Calculated properties

CaZnTeS (R3m)
functional: r2SCAN+rVV10
shear modulus: 5 GPa
Young's modulus: 15 GPa

KTlGeTe5 (#140)
functional: r2SCAN+rVV10
shear modulus: 13 GPa
Young's modulus: 33 GPa

spinel CdRh2O4
functional: r2SCAN+U
shear modulus: 44 GPa
Young's modulus: 122 GPa

GaSn2Sb (#122)
functional: r2SCAN+rVV10
shear modulus: 27 GPa
Young's modulus: 68 GPa

Cs4TlBi3 (P21/c)
functional: r2SCAN+rVV10
shear modulus: 6 GPa
Young's modulus: 16 GPa

Li2SrI4 (Pnma)
functional: r2SCAN+rVV10
shear modulus: 9 GPa
Young's modulus: 24 GPa

Ag2ZnAl (#25)
functional: DFT-r2SCAN
shear modulus: 26 GPa
Young's modulus: 73 GPa

NaZr3N4 (R-3m)
functional: DFT-r2SCAN
shear modulus: 103 GPa
Young's modulus: 253 GPa

BaMg6Zn2 (#123)
functional: DFT-r2SCAN
shear modulus: 19 GPa
Young's modulus: 49 GPa

LiSnTe2 (#166)
functional: r2SCAN+rVV10
shear modulus: 24 GPa
Young's modulus: 59 GPa

MoAl (#129)
functional: DFT-r2SCAN
shear modulus: 110 GPa
Young's modulus: 275 GPa

Ta2Pd3Se8 (#55)
functional: r2SCAN+rVV10
shear modulus: 20 GPa
Young's modulus: 51 GPa

Tl2MoF5 (#15)
functional: r2SCAN+U
shear modulus: 10 GPa
Young's modulus: 26 GPa

AlWO4 (C2/m)
functional: DFT-r2SCAN
shear modulus: 154 GPa
Young's modulus: 387 GPa

Sr2MnSbO6 (#87)
functional: DFT-r2SCAN
shear modulus: 78 GPa
Young's modulus: 199 GPa

FeIr2 (#71)
functional: DFT-r2SCAN
shear modulus: 140 GPa
Young's modulus: 359 GPa

Y2Zr2O7 pyrochlore
functional: r2SCAN+rVV10
shear modulus: 98 GPa
Young's modulus: 248 GPa

BiSbS3 (#62)
functional: r2SCAN+D4
shear modulus: 15 GPa
Young's modulus: 39 GPa

TiAg3 (#129)
functional: DFT-PBEsol
shear modulus: 41 GPa
Young's modulus: 112 GPa

Ba2SiO4 (#62)
functional: DFT-r2SCAN
shear modulus: 25 GPa
Young's modulus: 67 GPa

Ti4Pb (#87)
functional: DFT-r2SCAN
shear modulus: 53 GPa
Young's modulus: 136 GPa

CaLaCoNbO6 (Pc)
functional: DFT-r2SCAN
shear modulus: 65 GPa
Young's modulus: 171 GPa

baddeleyite-type ScOF
functional: r2SCAN+rVV10
shear modulus: 70 GPa
Young's modulus: 183 GPa

Fe13O15 (#2)
functional: r2SCAN+U
shear modulus: 67 GPa
Young's modulus: 175 GPa

Hf2VAl3 (#166)
functional: DFT-PBEsol
shear modulus: 98 GPa
Young's modulus: 235 GPa

Ca3Au2Bi2 (#71)
functional: r2SCAN+rVV10
shear modulus: 12 GPa
Young's modulus: 32 GPa

Y2ZnGe3 (#62)
functional: DFT-r2SCAN
shear modulus: 52 GPa
Young's modulus: 128 GPa

BaCuSF (P4/nmm)
functional: DFT-r2SCAN
shear modulus: 31 GPa
Young's modulus: 80 GPa

ThSnPo (#139)
functional: DFT-r2SCAN
shear modulus: 41 GPa
Young's modulus: 102 GPa

AsN9 (#14)
functional: r2SCAN+rVV10
shear modulus: 9 GPa
Young's modulus: 23 GPa

NbGeAs (#129)
functional: DFT-r2SCAN
shear modulus: 92 GPa
Young's modulus: 229 GPa

Pr5PdSb2 (Pnma)
functional: r2SCAN+rVV10
shear modulus: 26 GPa
Young's modulus: 68 GPa